Within r2SCAN+rVV10, Ta replacing Hf in HfTe5 in Cmcm, orthorhombic (1/6 substitution) is found to have an a-axis length of 3.951 Å, a b-axis length of 14.65 Å, a lattice parameter c of 13.76 Å, an average bond length at the dopant site (8 nearest neighbors) of 2.883 Å and a relative change in volume per atom of -1.087 %.
GaAl2Te3 in C2/m, monoclinic was studied in rVV10, where its E_form equals -0.37 eV/atom.
Within DFT-PBEsol, PdZn5 in Amm2, orthorhombic is found to have a bulk modulus B_0 of 120 GPa.
Within DFT-HSE06, the LaIrSbO6 (11-20) surface in P312, trigonal (slab thickness = 10.6 Å) is found to have an electron affinity χ of 5.17 eV.
Within HISS, the (111) surface of Rb2RuI6 in Fm-3m (19.1 Å film) is found to have an ionization potential of 6.32 eV.
Al replacing Zn (site 3 of 3) in Mg3Cd2Zn3O8 in Pm, monoclinic (1/6 substitution) was studied in DFT (LDA) (remark: doubtful: it includes the strain energy of another functional's geometry), where its substitution energy equals -3.31 eV.
TaSi2 in P3212, trigonal was studied in WC, where its DOS within ~0.4 eV of E_F equals 0.300 states/eV per atom.
Within DFT-HSE06, Cd3Hg2Se3S2 in Cm is found to have a density of 6.209 g/cm^3, an average distance from each atom to its closest neighbor of 2.590 Å, an a-axis length of 22.25 Å, a b-axis length of 4.285 Å, a lattice parameter c of 6.060 Å and a lattice angle β of the conventional cell of 105.8 degrees.